Within rev-vdW-DF2, a parallel bilayer of BN in Ab Ab stacking (at -2% biaxial strain, sites lettered from the bottom, anions in capitals) (remark: not checked against measurements; sensitive to the choice of valence shells) is found to have an energy relative to Ab Bc stacking of 24.20 meV per unit cell and a distance from the top atomic plane of the lower layer to the bottom atomic plane of the upper layer of 3.541 Å.